We ran PET-OMat-S (machine-learned potential) on Ca2SeTe [P4/mmm] and found that its κl,avg (300 K) is 5.079 W/(m·K), its lattice thermal conductivity perpendicular to the c axis at 300 K is 5.381 W/(m·K), its c-axis phonon thermal conductivity κph at T = 300 K is 4.475 W/(m·K) and its mean κ_lat of the monoisotopic crystal at T = 300 K is 5.221 W/(m·K).

We ran SevenNet-0 (machine-learned potential) on Al3Fe2Ca [P4/mmm] and found that its enthalpy of formation is -0.17 eV/atom.